Calculated properties

[BLYP] cubic HfO2: calculated band gap Eg = 3.7 eV [lab value: HfO2 (phase not stated): band gap = 5.8 eV (approximate value)]
[HSEsol] In3Ga2AlSb6 (space group C222): calculated band gap Eg = 0.5 eV